Computed values

We ran r2SCAN+rVV10 with HSE06 band edges on Bi₂Te₃ (0001) [R3̄m]/BiOF (001) [P4/nmm] and found that its ΔEv (film relative to the substrate) is 1.90 eV and its ΔEc (film relative to the substrate) is -2.04 eV.
When SrZnF₄ (101) [I4₁/a]/MgAl₂C₂ (101̄1) [P3̄m1] is calculated with r2SCAN+rVV10 with HSE06 band edges, the ΔEv (film relative to the substrate) is -5.33 eV and the ΔEc (film relative to the substrate) is -0.198 eV.
We ran r2SCAN+rVV10 with HSE06 band edges on OsAl₂ (001) [I4/mmm]/InSb (100) [F4̄3m], fit 2 and found that its ΔEv (film relative to the substrate) is -0.643 eV and its ΔEc (film relative to the substrate) is 0.302 eV.
When CaSO₄ (001) [Cmcm]/MgPSe₃ (0001) [R3̄] is calculated with r2SCAN+rVV10 with HSE06 band edges, the ΔEv (film relative to the substrate) is -1.74 eV and the ΔEc (film relative to the substrate) is 3.48 eV.
We ran r2SCAN+rVV10 with HSE06 band edges on Y₃Al₅O₁₂ (110) [Ia3̄d]/InAs (110) [F4̄3m] and found that its ΔEv (film relative to the substrate) is -3.12 eV and its ΔEc (film relative to the substrate) is 2.83 eV.
We ran r2SCAN+rVV10 with HSE06 band edges on MgPSe₃ (0001) [R3̄]/RbCaF₃ (110) [Pm3̄m] and found that its ΔEv (film relative to the substrate) is 2.99 eV and its ΔEc (film relative to the substrate) is -2.73 eV.
We ran r2SCAN+rVV10 with HSE06 band edges on Nd₂O₂Te (103) [I4/mmm]/BaTiO₃ (210) [P4mm] (remark: 4f levels left out) and found that its ΔEv (film relative to the substrate) is 2.16 eV and its ΔEc (film relative to the substrate) is 1.04 eV.
We ran r2SCAN+rVV10 with HSE06 band edges on PbS (111) [Fm3̄m]/Cs₂Se₃ (110) [Cmc2₁] and found that its ΔEv (film relative to the substrate) is 0.791 eV and its ΔEc (film relative to the substrate) is -0.404 eV.
We ran r2SCAN+rVV10 with HSE06 band edges on BaMg₂As₂ (0001) [P3̄m1]/Bi₂Te₂Se (0001) [R3̄m] and found that its ΔEv (film relative to the substrate) is 1.01 eV and its ΔEc (film relative to the substrate) is 2.29 eV.
When RbTbS₂ (101̄4) [R3̄m]/CaPtF₆ (011̄2) [R3̄] is calculated with r2SCAN+rVV10 with HSE06 band edges (remark: 4f levels left out), the ΔEv (film relative to the substrate) is 2.86 eV and the ΔEc (film relative to the substrate) is 1.34 eV.
When Er₂O₂Se (0001) [P3̄m1]/PdF₄ (110) [Fdd2] is calculated with r2SCAN+rVV10 with HSE06 band edges (remark: 4f levels left out), the ΔEv (film relative to the substrate) is 1.69 eV and the ΔEc (film relative to the substrate) is 1.71 eV.
When P-3m1 La2O3(0001) on Fm-3m PbSe(111) is calculated with r2SCAN+rVV10 with HSE06 band edges, the ΔEv (film relative to the substrate) is -3.01 eV and the ΔEc (film relative to the substrate) is 1.95 eV.
We ran r2SCAN+rVV10 with HSE06 band edges on R-3m RbDyS2(0001) on P63/mmc MoTe2(0001) (remark: 4f levels left out) and found that its ΔEv (film relative to the substrate) is 0.724 eV and its ΔEc (film relative to the substrate) is 2.66 eV.
When LaSeF (0001) [P6₃/mmc]/CdSe (101̄0) [P6₃mc] is calculated with r2SCAN+rVV10 with HSE06 band edges, the ΔEv (film relative to the substrate) is -0.831 eV and the ΔEc (film relative to the substrate) is 0.159 eV.
When SiO₂ (110) [I4̄2d]/HfZrO₄ (001) [P2₁] [ferroelectric hafnia (100)] is calculated with r2SCAN+rVV10 with HSE06 band edges, the ΔEv (film relative to the substrate) is -1.17 eV and the ΔEc (film relative to the substrate) is 0.937 eV.
When ThS₂ (011) [Pnma]/GaAs (110) [F4̄3m] is calculated with r2SCAN+rVV10 with HSE06 band edges, the ΔEv (film relative to the substrate) is -1.22 eV and the ΔEc (film relative to the substrate) is -0.879 eV.